{"formula": "ZnO", "case": "+4.5% [0001]/[1-100] shear strain", "xc": "rSCAN", "strain energy [meV/atom]": 2.926, "shearing stress [GPa]": 1.758}
{"formula": "SiTe", "sg": "Cmc2_1", "case": "-3% equibiaxial strain in (010)", "xc": "r2SCAN+D3(BJ)", "strain energy [meV/atom]": 17.47, "avg. in-plane stress (+ = tension) [GPa]": -3.402}
{"formula": "MgCN2", "sg": "R-3m", "case": "+1% equibiaxial strain in (0001)", "xc": "r²SCAN", "strain energy [meV/atom]": 1.224, "avg. in-plane stress (+ = tension) [GPa]": 1.771}
{"formula": "TeO3", "sg": "R-3c", "case": "(11-20) plane strained biaxially by -4.5%, remaining dimensions unchanged", "xc": "r²SCAN", "strain energy [meV/atom]": 57.43, "avg. in-plane stress (+ = tension) [GPa]": -19.54}
{"formula": "GeC", "sg": "P-6m2", "case": "-3% equibiaxial strain in (0001)", "xc": "PBEsol", "strain energy [meV/atom]": 35.40, "avg. in-plane stress (+ = tension) [GPa]": -16.37}
{"formula": "InAlP2", "sg": "I-42d", "case": "+3% biaxial strain in the (001) plane", "xc": "PET-OMat-S (machine-learned potential)", "strain energy [meV/atom]": 13.13, "avg. in-plane stress (+ = tension) [GPa]": 2.926}
{"formula": "Ba2YZrO6", "sg": "C2/m", "case": "+2.4% equibiaxial strain in (001)", "xc": "MACE-MPA-0 (machine-learned potential)", "strain energy [meV/atom]": 9.082, "avg. in-plane stress (+ = tension) [GPa]": 3.687}
{"formula": "Ba4SeTe3", "sg": "Pmmm", "case": "(001) plane strained biaxially by -2.4%, remaining dimensions unchanged", "xc": "PBEsol", "strain energy [meV/atom]": 12.19, "avg. in-plane stress (+ = tension) [GPa]": -2.145}
{"formula": "stannite-type Cu2ZnSnS4", "case": "-1.5% [100] uniaxial strain", "xc": "r²SCAN", "strain energy [meV/atom]": 0.705, "σ (uniaxial, tension positive) [GPa]": -0.754}
{"formula": "Li3YSc2S3Te3", "sg": "P31m", "case": "+0.8% biaxial strain in the (10-10) plane", "xc": "r²SCAN", "strain energy [meV/atom]": 0.842, "avg. in-plane stress (+ = tension) [GPa]": 0.675}
{"formula": "Cd2Si2PSbAs2", "sg": "C2", "case": "+2% [010] uniaxial strain", "xc": "r²SCAN", "strain energy [meV/atom]": 2.032, "σ (uniaxial, tension positive) [GPa]": 1.338}
{"formula": "MgWS4", "sg": "P2/c", "case": "-3% biaxial strain in the (100) plane", "xc": "PBEsol", "strain energy [meV/atom]": 11.20, "avg. in-plane stress (+ = tension) [GPa]": -3.006}
{"formula": "KSrRhF6", "sg": "P312", "case": "+1.5% equibiaxial strain in (11-20)", "xc": "r2SCAN+D3(BJ)-ATM", "strain energy [meV/atom]": 1.273, "avg. in-plane stress (+ = tension) [GPa]": 0.823}
{"formula": "In2O3", "sg": "R-3", "case": "+2.25% [11-20]/[1-100] shear strain", "xc": "LDA", "strain energy [meV/atom]": 1.599, "shearing stress [GPa]": 1.706}
{"formula": "Al4P3As", "sg": "I-42m", "case": "+2.4% uniaxial strain along [001], other dimensions held", "xc": "PBEsol", "strain energy [meV/atom]": 4.475, "σ (uniaxial, tension positive) [GPa]": 2.894}
{"formula": "In2Ga3P4Sb", "sg": "R3m", "case": "-1.6% equibiaxial strain in (0001)", "xc": "PBEsol", "strain energy [meV/atom]": 5.712, "avg. in-plane stress (+ = tension) [GPa]": -2.451}
{"formula": "ZnSe", "case": "-3% [111] uniaxial strain", "xc": "PET-MAD-S 1.6 (machine-learned potential)", "strain energy [meV/atom]": 6.845, "σ (uniaxial, tension positive) [GPa]": -3.114}
{"formula": "TaPd2", "sg": "Cmcm", "case": "+1.6% biaxial strain in the (001) plane, other dimensions held", "xc": "MACE-MPA-0 (machine-learned potential)", "remark": "doubtful", "strain energy [meV/atom]": 12.91, "avg. in-plane stress (+ = tension) [GPa]": 7.678}
{"formula": "MgCd2HgS4", "sg": "I-42m", "case": "+0.5% biaxial strain in the (001) plane", "xc": "mBEEF", "strain energy [meV/atom]": 0.130, "avg. in-plane stress (+ = tension) [GPa]": 0.268}
{"formula": "InAl7N5AsP2", "sg": "Pm", "case": "uniaxially strained by +2% along [010], zero transverse strain", "xc": "r2SCAN+D3(BJ)+SOC", "strain energy [meV/atom]": 3.855, "σ (uniaxial, tension positive) [GPa]": 4.384}
{"formula": "SrSi2-type BaSi2", "case": "-2.4% equibiaxial strain in (001)", "xc": "PBEsol", "strain energy [meV/atom]": 8.484, "avg. in-plane stress (+ = tension) [GPa]": -2.300}
{"formula": "Y2LuAlO6", "sg": "R-3", "case": "-2% biaxial strain in the (10-10) plane", "xc": "r²SCAN", "strain energy [meV/atom]": 8.877, "avg. in-plane stress (+ = tension) [GPa]": -5.996}
{"formula": "Ti4Ta4CrMo", "sg": "P-1", "case": "-2.4% biaxial strain in the (001) plane", "xc": "PET-MAD-S 1.6 (machine-learned potential)", "strain energy [meV/atom]": 13.10, "avg. in-plane stress (+ = tension) [GPa]": -5.347}
{"formula": "Sn3ZnO4", "sg": "Amm2", "case": "-3% equibiaxial strain in (001)", "xc": "r2SCAN+D3(BJ)", "strain energy [meV/atom]": 19.02, "avg. in-plane stress (+ = tension) [GPa]": -6.240}